First-principles data

Calculations on polar orthorhombic (Pca21) HfO2 with Sc on 6.25% of the cation sites and compensating vacancies on 1.56% of the O sites ((001) film at +2% biaxial strain, one quasi-random Hf30Sc2O63 cell, uniform polarization reversal through the tetragonal structure) with r2SCAN+rVV10 (remark: the tetragonal structure is no minimum here, so the path may pass by others) yield a volume per cation site (at the transition state) of 34.18 Å³ and a calculated band gap (at the transition state) of 4.41 eV.

Calculations on HfO2:Sn (Pca2₁, Sn on 6.25% of cation sites) (uniform cation-plane-crossing switching path through Pbcm (oxygen crosses), (111) film, ε_biax = +2%, one quasirandom Hf30Sn2O64 cell) with r2SCAN+rVV10 yield a volume per cation site (at the transition state) of 33.25 Å³ and a calculated band gap (at the transition state) of 4.23 eV.

With r2SCAN+rVV10, we obtain for magnesium and germanium co-doped AlN, rocksalt phase, at 16.7% and 16.7% of the cation sites, respectively (unstressed, disorder represented by a single Al32Mg8Ge8N48 quasirandom cell) a volume per cation site of 17.18 Å³.

Calculations on rock salt ZnO with La on 12.5% of the cation sites and compensating vacancies on 6.25% of the cation sites (stress-free, one quasi-random Zn39La6O48 cell) with r2SCAN+rVV10 yield a volume per cation site of 21.21 Å³.

Calculations on lanthanum-doped tetragonal HfO2 (space group P42/nmc) with La on 6.25% of its cation sites and compensating vacancies on 1.56% of its O sites (coherent with the (111) plane of the polar phase at +3% biaxial strain, in its own most stable orientation, one SQS supercell (Hf30La2O63)) with r2SCAN+rVV10 (remark: the tetragonal cell is distorted, and is tetragonal only on average) yield a volume per cation site of 34.59 Å³ and a mean in-plane stress (positive if tensile) of 2.6 GPa.

Calculations on polar Pca2₁ ZrO2 with cation-site fractions of 6.25% Ba and 12.5% Ta (unstressed, disorder represented by a single Zr26Ta4Ba2O64 quasirandom cell) with r2SCAN+rVV10 yield a volume per cation site of 34.49 Å³ and a mean polar displacement of the anions from their fluorite sites of 0.300 Å.

With r2SCAN+rVV10, we obtain for ZrO2:In (Pca2₁, 6.25% cation-site substitution, 1.56% of O sites vacant for charge balance) ((111)-oriented film at +2% biaxial strain, single Zr30In2O63 special quasirandom structure, lowest unconstrained polarization-switching path found for 32 formula units) a volume per cation site (at the transition state) of 34.55 Å³ and a calculated band gap (at the transition state) of 3.92 eV.

With r2SCAN+rVV10, we obtain for wurtzite AlN with Y on 33.3% of the cation sites ((0001) film at -3% biaxial strain, one quasi-random Al32Y16N48 cell, lowest unconstrained path found for polarization reversal in 48 formula units) a volume per cation site (at the transition state) of 24.98 Å³, a c/a ratio (at the transition state) of 1.688 and a calculated band gap (at the transition state) of 3.11 eV.

With r2SCAN+rVV10, we obtain for HfO2:Y (Pca2₁, 6.25% cation-site substitution, 1.56% of O sites vacant for charge balance) (Hf30Y2O63 SQS (one configuration), (111) film strained biaxially by -2%, collective polarization reversal, o-t-o path) a volume per cation site (at the transition state) of 33.15 Å³ and a calculated band gap (at the transition state) of 4.28 eV.

Calculations on Ca/Hf co-substituted wurtzite Al0.67Sc0.33N with cation-site fractions of 4.17% Ca and 4.17% Hf (unstressed, disorder represented by a single Al28Sc16Hf2Ca2N48 quasirandom cell) with r2SCAN+rVV10 yield a volume per cation site of 23.86 Å³, a c/a ratio of 1.513 and a mean internal parameter u of 0.3985.

Calculations on layered hexagonal (held flat) AlN with Mg on 25% of the cation sites and Zr on 25% of the cation sites, with the dopants filling whole columns along c (Al24Mg12Zr12N48 cell at its equilibrium lattice parameters) with r2SCAN+rVV10 yield a volume per cation site of 23.00 Å³ and a c/a ratio of 1.284.

Calculations on polar orthorhombic (Pca21) HfO2 with Gd on 12.5% of the cation sites and F on 6.25% of the anion sites (mechanically free, single SQS configuration Hf28Gd4O60F4, uniform polarization flip, spacer layers turn polar and polar layers turn into spacers) with r2SCAN+rVV10 (remark: another path to the same state is lower; 4f levels left out) yield a volume per cation site (at the transition state) of 36.19 Å³ and a calculated band gap (at the transition state) of 5.29 eV.